Computed values

r2SCAN ΔSCF predicts that an O atom (neighbours Ga at 1.83 Å (which has 4 O), Zn at 1.93 Å (4 O), Zn at 1.95 Å (4 O)) in low-density a-InGaZnO4 (ρ = 5.24 g/cm³) (defect-free, quenched sample 8) (remark: not checked against measurements; a learned potential made the glass) has a ΔBE(O 1s) relative to the O mean in the defect-free film of 0.07 eV.